Calculated properties

r²SCAN+U+rVV10 predicts that Ga2SnVO4 (P1) has a largest atomic magnetic moment of 2.12 μ_B, a saturation magnetization of 0.00 T, an abs((N_↑ − N_↓)/(N_↑ + N_↓)) at EF of 0.00 % and a magnetic energy difference ΔE = E_other − EFM (lowest-energy other order) of -143 meV per magnetic atom.